DFT results

Compound, System, Theory, Remark, Result
reaction InOCl(g) + e⁻ → InCl(g) + O⁻(g), -, r2SCAN-D4//ωB97X-D3(BJ), not checked against measurements, thermodynamic energy threshold E_thr at 0 K 0.88 eV
silicon, "rhodium substitutional (Rh_{Si}), charge 0, spin 1/2, about C3v symmetry, nucleus: Si with 4 Si at 2.35 to 2.36 Å, 3.79 Å from the atom with the most spin, mean of 3 alike", hybrid DFT (HSE06), sensitive to the k-mesh; the isotropic part lacks core polarization, A_iso(²⁹Si) -23.0 MHz; anisotropic HF interaction constant b for ²⁹Si (defined by A∥ = a + 2b) -3.54 MHz
the reaction SiH2N(CH3)2* → SiHN(CH3)2* + H* on Si-terminated PtSi(011) (axes b < a < c), -, RPBE//rev-vdW-DF2, -, "intrinsic activation energy of the surface step, from the adsorbed reactant 0.97 eV"
Au adatom on free-standing 1T-phase PtSe2 monolayer with a single Pt monovacancy, -, rev-vdW-DF2 on r2SCAN+rVV10 geometries, not checked against measurements; a trap on the path costs more to leave; leaving the opening costs more; this method shows no barrier at that structure, "out-of-plane diffusion barrier across the sheet from the top side, from the landing site -0.01 eV"
bare GaN(10-10), "etch step *GaCl + HCl(g) → *GaCl-Cl + H (on 1 N) (HCl splitting its H-Cl bond; once the site has reacted with 1 HCl), 0.99 nm² cell", r2SCAN+rVV10, -, ΔZPE_ads (before reaction) 0.03 eV
first transition state of In-N bond breaking in the aqueous etching of InN by HF (modeled with the In(OH)2(H2O)-NHIn(OH)2(H2O) cluster), "3 further explicit waters, etchant at 1 mol/L, a path on which the metal first binds the new group; at this point: In-F forms", ωB97M-V/SMD//B3LYP-D4, -, In-N Wiberg bond order (bond to the leaving group) 0.50; IAO charge on the central In atom 1.61 e; IAO charge q(N) of the leaving atom -1.01 e; Wiberg bond order (WBO) of the forming indium–fluorine bond 0.10
"a-InGaZnO4 (low density, 5.53 g/cc)", "O vacancy (charge +1; the missing O was bonded to 2 In and 1 Ga; nearest metals Ga at 1.9 Å, In at 1.9 Å, In at 2.5 Å, Zn at 3.2 Å and In at 3.5 Å)", LAK on r2SCAN geometries, not checked against measurements; a learned potential made the glass; this form is never the stable one in HSE06, "rms width of the whole ESR spectrum from In, Ga and H hyperfine coupling 96.7 mT; overall ESR hyperfine broadening from In, Ga and H nuclei (standard deviation σ, single dominant nucleus excluded) 42.1 mT; participation ratio (PR) of the spin density as a fraction of a roughly 170-atom cell 0.055"
amorphous Ga-Zn-O with Ga:Zn = 1:5, "O atom (neighbours Zn at 1.86 Å (which has 3 O), Zn at 1.91 Å (4 O), Zn at 1.97 Å (4 O); 2.17 Å from the defect) at an O vacancy holding one H (charge 0; as H on metal; the missing O was bonded to 1 Ga and 3 Zn; nearest metals Ga at 1.7 Å, Zn at 2.2 Å, Zn at 2.3 Å, Zn at 2.7 Å and Zn at 3.3 Å)", DFT (r2SCAN), a learned potential made the glass; it may ionize in a larger cell; this form is never the stable one in HSE06, s-channel spin population in the atom's projector augmented-wave sphere 0.005 electrons; np↑ − np↓ within the atomic PAW sphere 0.106 electrons
the reactant complex of the gas-phase protolysis TiBr4 + (CH3)2NNH2 → Ti(CH3N(CH3)NH)Br3 + HBr, singlet, ωB97M-V//ωB97X-D3(BJ), not checked against measurements, "H(298 K) − ΣH(free reactants, 298 K) -64.4 kJ/mol"
"In-Ga-Zn oxide (amorphous, 2:1:3 metal atomic ratio)", "In atom (neighbours O at 2.14, 2.19, 2.21 and 2.27 Å; H at 1.84 Å; nearest metal Ga at 3.13 Å; 1.84 Å from the defect) at an O vacancy holding one H (charge +1; as H on metal; the missing O was bonded to 2 In, 1 Ga and 1 Zn; nearest metals In at 2.1 Å, In at 2.3 Å, Ga at 2.3 Å, Zn at 3.0 Å and Zn at 3.4 Å)", HSE06 ΔSCF on r2SCAN geometries, "not checked against measurements; a learned potential made the glass; without the cell's charged background, about 0.2 eV higher per unit of positive charge", "In 3d chemical shift in binding energy, referenced to the average of all In sites in the defect-free film 0.25 eV"
"amorphous Si3N4, surface groups: 4.3 NH2/nm² + 4.3 NH/nm²", "reaction RuO4 → RuO4* (in which the surface's Si-N bond parts) at a full inhibitor layer of methanesulfonic acid (bound by MeSO3H + NH2* → CH3SO3* + NH3; 3.4 per nm²), surface cell area 1.16 nm²", rev-vdW-DF2//r2SCAN+rVV10, "not checked against measurements; a structure isn't fully relaxed; from a constrained structure, not a true saddle; its edge-sharing tetrahedra may be unusually reactive; its electronic state is in doubt; one patch of a glass that a learned potential made; other bonds change too; the slab has a lower form", "transition-state energy relative to the separated reactants 5.20 eV; surface reaction barrier starting from the adsorbed state 5.63 eV; change in transition-state energy on inhibition, inhibited minus uninhibited, most favourable site on each surface 4.87 eV"
cyclo[CCHCHCHCH]* on Ru(10-11), -, rev-vdW-DF2, -, "Bader net charge Q_ads -0.68 e; ΔWF on adsorption, 0.93 nm² per adsorbate -0.62 eV; highest harmonic vibrational frequency of the adsorbate 3072 cm-1"